According to r2SCAN+rVV10, the etch step (*O)3SiCl + HF(g) + NH3(g) → (*O)2SiClF + *OH + NH3(g) (HF breaking the Si-O back bond, with NH3 as the proton's relay) on (101)-oriented SiO2 in the alpha-cristobalite phase with 4.9 surface Cl atoms per nm² (simulation cell of 1.63 nm²) (remark: not checked against measurements) has a co-adsorption energy of both molecules before reaction (negative if bound) of -1.06 eV, a reaction energy (from the separated reactants to the separated products) of 0.09 eV, a reaction energy (from the separated reactants to the separated products, at the best site found) of -0.39 eV and a reaction energy (from the separated reactants to the adsorbed products, before desorption) of -0.60 eV.